First-principles data

slab model of the orthorhombic Pca21 HfO2 (011) surface (free-standing, 8 cation layers), polar axis c, 1×2 cell, with 3 × (OH⁻ added on the positive face and H⁺ added on the negative face) per 74 Å² cell / r²SCAN+rVV10 (remark: not checked against measurements; includes the effect of the field from its faces' net charge; it may have no barrier to the lower form; rough, as the bare film leaves this phase; only metastable) / reaction energy relative to the bare film per pair of charges added to the surfaces, with uptake of H2O (negative if favorable) -1.292 eV
slab model of the orthorhombic Pca21 Hf0.5Zr0.5O2 (001) surface (free-standing, 6 cation layers), polar axis c, Hf and Zr in alternate planes, at +1.5% biaxial strain, with 1 × (OH⁻ added on the positive face and H⁺ added on the negative face) per 27 Å² cell / r²SCAN on r²SCAN+rVV10 geometries (remark: not checked against measurements; rough, as the bare film leaves this phase) / reaction energy relative to the bare film per pair of charges added to the surfaces, with uptake of H2O (negative if favorable) -1.196 eV
slab model of the orthorhombic Pca21 ZrO2 (001) surface (free-standing, 6 cation layers), polar axis c, with 4 H2O taken up on each face and 1 × (H⁺ taken off on the positive face and H⁺ added on the negative face) per 27 Å² cell / r²SCAN on r²SCAN+rVV10 geometries (remark: not checked against measurements; rough, as the bare film leaves this phase) / reaction energy per cell of the bare film taking up H2O (negative when exothermic) -8.536 eV